[HSE12] CaIn₄Bi₂ (C2/m): cell volume per atom = 28.3 Å3/atom
[optB88-vdW] LaCoAl₅ (P4/mmm), at a pressure of 6 GPa: cell volume per atom = 17.7 Å3/atom